Simulation summary

Task: estimate the harmonic transition-state theory on rev-vdW-DF2 result for the reaction SiHCl2* → SiHCl* + Cl* on Si-terminated Mo5Si3(110) (remark: this method missed its lab check on barriers).
Answer: 200 °C forward rate constant, log10(k/s⁻¹) 3.8, 300 °C forward rate constant, log10(k/s⁻¹) 5.4, 400 °C forward rate constant, log10(k/s⁻¹) 6.5 and log10(k_rev/s⁻¹) at 300 °C, per site at unit coverages 3.2

Q: What does harmonic transition-state theory on optB88-vdW//rev-vdW-DF2 give for the CCHCHCO* fragmentation step giving CHCHC* + CO* on an Ir(211) slab (remark: the same calculation in rev-vdW-DF2 missed its lab check on barriers)?
A: The 200 °C forward rate constant, log10(k/s⁻¹) is 9.5, the 300 °C forward rate constant, log10(k/s⁻¹) is 10.2, the 400 °C forward rate constant, log10(k/s⁻¹) is 10.7 and the log10(k_rev/s⁻¹) at 300 °C, per site at unit coverages is -1.6.

Q: What does harmonic transition-state theory on RPBE//rev-vdW-DF2 give for the reaction TiCpCl3* + AlH2* → TiCpCl2* + AlH2Cl* on Al-terminated γ-TiAl(110) (remark: may include the slab's own magnetism)?
A: The log10(k_f/s⁻¹) at 200 °C, per site at unit coverages is 7.0, the log10(k_f/s⁻¹) at 300 °C, per site at unit coverages is 8.0 and the log10(k_f/s⁻¹) at 400 °C, per site at unit coverages is 8.7.

Task: estimate the harmonic transition-state theory on rev-vdW-DF2 result for *SiClCH3 → *SiCH3 + *Cl on t-WSi2(112) (tetragonal phase, Si-terminated) (remark: this method missed its lab check on barriers).
Answer: 200 °C forward rate constant, log10(k/s⁻¹) 9.2, 300 °C forward rate constant, log10(k/s⁻¹) 9.8, 400 °C forward rate constant, log10(k/s⁻¹) 10.2 and log10(k_rev/s⁻¹) at 300 °C, per site at unit coverages 7.2

Q: What does harmonic transition-state theory on RPBE//rev-vdW-DF2 give for the reaction Mo(N(CH3)2)3* → Mo(N(CH3)2)2* + N(CH3)2* on Mo(321)?
A: The 200 °C forward rate constant, log10(k/s⁻¹) is 13.0, the 300 °C forward rate constant, log10(k/s⁻¹) is 13.1, the 400 °C forward rate constant, log10(k/s⁻¹) is 13.1 and the log10(k_rev/s⁻¹) at 300 °C, per site at unit coverages is -2.7.

Task: estimate the harmonic transition-state theory on optB88-vdW//rev-vdW-DF2 result for the reaction [CH3][N]1[Si]2[N]([CH3])[C]12[CH3]* → cyclo[C(CH3)N(CH3)SiN(CH3)]* on Ru(10-11) (remark: the same calculation in rev-vdW-DF2 missed its lab check on barriers; a bond is so stretched that an adsorbate may be little more than its pieces; the barrier may be far too high, as the path may not begin at the reactant's lowest pose; further bonds break past the saddle).
Answer: 200 °C forward rate constant, log10(k/s⁻¹) 7.4, 300 °C forward rate constant, log10(k/s⁻¹) 8.5 and 400 °C forward rate constant, log10(k/s⁻¹) 9.3

Task: estimate the harmonic transition-state theory on r2SCAN+rVV10//rev-vdW-DF2 result for TaNF4(a) + H(a) → TaNF3(a) + HF(a) on an ε-TaN(10-11) slab terminated by N atoms (remark: the same calculation in rev-vdW-DF2 missed its lab check on barriers; a lower path, on which other bonds change too, may exist; a much lower path may exist; a reactant or product has no intact minimum).
Answer: log10(k_f/s⁻¹) at 200 °C, per site at unit coverages -14.5, log10(k_f/s⁻¹) at 300 °C, per site at unit coverages -9.6 and log10(k_f/s⁻¹) at 400 °C, per site at unit coverages -6.2

Q: What does harmonic transition-state theory on r2SCAN+rVV10//rev-vdW-DF2 give for the reaction AlCpCl2* → AlCl2* + (Cp)* on Al/Sc-terminated Al3Sc(111) (remark: the same calculation in rev-vdW-DF2 missed its lab check on barriers; the surface itself rearranges; no saddle, as the path falls straight to the products)?
A: The 200 °C forward rate constant, log10(k/s⁻¹) is 11.3, the 300 °C forward rate constant, log10(k/s⁻¹) is 11.4, the 400 °C forward rate constant, log10(k/s⁻¹) is 11.5, the log10(k_rev/s⁻¹) at 300 °C, per site at unit coverages is 5.5 and the log10 of the fraction of gas-phase collisions with the surface that lead to reaction at 300 °C is 0.0.

Task: estimate the harmonic transition-state theory on RPBE//rev-vdW-DF2 result for the surface step cyclo[C(CH2CH3)CH2CH2CH2CH]* → cyclo[C(CH2CH3)CH2CH2CHCH]* + H* on the Ni-terminated δ-Ni2Si(100) surface, axes b < a < c.
Answer: 200 °C forward rate constant, log10(k/s⁻¹) 4.6, 300 °C forward rate constant, log10(k/s⁻¹) 6.2, 400 °C forward rate constant, log10(k/s⁻¹) 7.3, log10(k_rev/s⁻¹) at 300 °C, per site at unit coverages 8.0 and log10 of the fraction of gas-phase collisions with the surface that lead to reaction at 300 °C -10.9

Task: estimate the harmonic transition-state theory on RPBE//rev-vdW-DF2 result for the reaction Cu(acac)2* → Cu(CH3C(O)CHC(CH2)O)(acac)* + H* on Al-terminated θ-CuAl2(001) precovered with 1.6 acac per nm² (1.83 nm² cell, acac: acetylacetonate) (remark: the surface itself rearranges; the layer rearranges into a higher form than its reference, and a lower one may exist; it may split as it lands; may be too fast, as any rise to the separated fragments isn't counted).
Answer: 200 °C forward rate constant, log10(k/s⁻¹) -0.9, 300 °C forward rate constant, log10(k/s⁻¹) 1.4 and 400 °C forward rate constant, log10(k/s⁻¹) 3.0

Task: estimate the harmonic transition-state theory on RPBE//rev-vdW-DF2 result for the reaction Ti(N(CH3)2)3(Cp)* → Ti(N(CH3)2)2(Cp)* + N(CH3)2* on N/Ti-terminated TiN(100) (remark: the reactant is unbound in this method, so this means little).
Answer: 200 °C forward rate constant, log10(k/s⁻¹) -13.6, 300 °C forward rate constant, log10(k/s⁻¹) -9.5 and 400 °C forward rate constant, log10(k/s⁻¹) -6.6

Task: estimate the harmonic transition-state theory on r2SCAN+rVV10//rev-vdW-DF2 result for the reaction CH2CC(C)CHCHC* → CH2CCCHCHC* + C* on Ni/Si-terminated NiSi(111) (remark: the same calculation in rev-vdW-DF2 missed its lab check on barriers).
Answer: 200 °C forward rate constant, log10(k/s⁻¹) -3.2, 300 °C forward rate constant, log10(k/s⁻¹) -0.4 and 400 °C forward rate constant, log10(k/s⁻¹) 1.5

Q: What does harmonic transition-state theory on optB88-vdW//rev-vdW-DF2 give for dissociation of adsorbed SiHI into SiH* and I* on Si-terminated NbSi2(10-12) (remark: the same calculation in rev-vdW-DF2 missed its lab check on barriers; the saddle is mainly another motion than the bond's breaking)?
A: The 200 °C forward rate constant, log10(k/s⁻¹) is 7.7, the 300 °C forward rate constant, log10(k/s⁻¹) is 8.6, the 400 °C forward rate constant, log10(k/s⁻¹) is 9.2 and the log10(k_rev/s⁻¹) at 300 °C, per site at unit coverages is 2.6.

Task: estimate the harmonic transition-state theory on RPBE//rev-vdW-DF2 result for the reaction BO* → B* + O* on Ru/Si-terminated CsCl-type RuSi(110) (remark: the surface itself rearranges).
Answer: 200 °C forward rate constant, log10(k/s⁻¹) -15.9, 300 °C forward rate constant, log10(k/s⁻¹) -11.1, 400 °C forward rate constant, log10(k/s⁻¹) -7.7 and log10(k_rev/s⁻¹) at 300 °C, per site at unit coverages 4.9

Q: What does harmonic transition-state theory on r2SCAN+rVV10//rev-vdW-DF2 give for the reaction AlH3(N(CH3)3)* → AlH3* + N(CH3)3* on Al/Ni-terminated NiAl(110) precovered with 3.7 (Cp) per nm² (periodic surface cell of 1.64 square nanometres) (remark: the same calculation in rev-vdW-DF2 missed its lab check on clean surfaces' barriers; only an estimate, as no saddle converged; may be too fast, as any rise to the separated fragments isn't counted)?
A: The 200 °C forward rate constant, log10(k/s⁻¹) is 4.7, the 300 °C forward rate constant, log10(k/s⁻¹) is 6.2, the 400 °C forward rate constant, log10(k/s⁻¹) is 7.3 and the log10(s_r) at 300 °C, with s_r the reactive sticking coefficient without blocking by the layer is -1.8.

Task: estimate the harmonic transition-state theory on rev-vdW-DF2 result for H transfer from adsorbed cyclo[CH(CH3)CH2CH2CH2CH2] to the Si-terminated PtSi(011) surface (indexed with b < a < c) to form adsorbed cyclo[C(CH3)CH2CH2CH2CH2] (remark: this method missed its lab check on barriers; further bonds break past the saddle).
Answer: 200 °C forward rate constant, log10(k/s⁻¹) 3.5, 300 °C forward rate constant, log10(k/s⁻¹) 5.1, 400 °C forward rate constant, log10(k/s⁻¹) 6.1, log10(k_rev/s⁻¹) at 300 °C, per site at unit coverages -3.0 and log10 of the fraction of gas-phase collisions with the surface that lead to reaction at 300 °C -7.1